Calculated properties

crystal & system & method & remark & ¹⁷O quadrupolar coupling constant C_Q [MHz] & quadrupole asymmetry parameter η \\
\hline
InGaZnO4 (amorphous) & O atom (bonded to 2 In, 1 Ga and 1 Zn; to 1 In, 1 Ga and 1 Zn without the defect; 2.84 Å from the defect) at interstitial H (charge -1; as H on metal; nearest metals Ga at 1.6 Å, Zn at 2.9 Å, Ga at 3.2 Å, In at 3.2 Å and Ga at 3.3 Å) & r²SCAN & such values missed their lab check; a learned potential made the glass; usually not the lowest form at this charge & 4.58 & 0.88 \\